DFT results

RPBE//rev-vdW-DF2 predicts that the reaction HCOOH* → HCOO* + H* on Ru(10-15) precovered with 1.8 (EtCp) per nm² (1.69 nm² cell) (remark: any barrier to entering the layer is left out) has an energy of the transition state relative to the gas-phase reactant of 0.01 eV.
rev-vdW-DF2 predicts that the reaction N2H4* → 2 NH2* on Ir(111) precovered with 2.9 PF3 per nm² (1.03 nm² cell) (remark: this method missed its lab check on clean surfaces' barriers; the barrier may be too low, as DFT didn't follow the whole path; any barrier to entering the layer is left out) has an energy of the transition state relative to the gas-phase reactant of -1.49 eV.
RPBE//rev-vdW-DF2 predicts that the bond-breaking step N2O* → N2* + O* on chlorine-precovered molybdenum (110), 8.9 Cl nm⁻² (1.12 nm² cell) (remark: the barrier may be far too high, as the path may not begin at the reactant's lowest pose; the layer rearranges into a higher form than its reference, and a lower one may exist) has an energy of the transition state relative to the gas-phase reactant of 0.92 eV.
RPBE//rev-vdW-DF2 gives the reaction Rh(MeCp)(chd)* → Rh(chd)* + (MeCp)* on Rh(211) precovered with 7.3 CO per nm² (1.78 nm² cell, chd: 1,3-cyclohexadiene) an energy of the transition state relative to the gas-phase reactant of 2.67 eV.